Simulation summary

- F12 Ga3 Na2 Zn1 (space group P-1, no. 2), start: r²SCAN: G₀W₀@r2SCAN G_0W_0(r²SCAN) QP spectral weight Z at the Fermi energy 0.59, reduction in band dispersion at EF by G₀W₀ corrections to r²SCAN -5 %, occupied bandwidth from G₀W₀ on top of r²SCAN 1.73 eV
- Na2 Nb3 O9 Sn1 (space group P3c1, no. 158), start: r²SCAN: G₀W₀@r2SCAN G_0W_0(r²SCAN) QP spectral weight Z at the Fermi energy 0.60, reduction in band dispersion at EF by G₀W₀ corrections to r²SCAN 3 %, occupied bandwidth from G₀W₀ on top of r²SCAN 0.41 eV